DFT results

## lithium lead cobalt oxide (LiPbCoO<sub>4</sub>) in Imma, No. 74
r²SCAN+U results
ΔH<sub>f</sub>: -1.37 eV atom⁻¹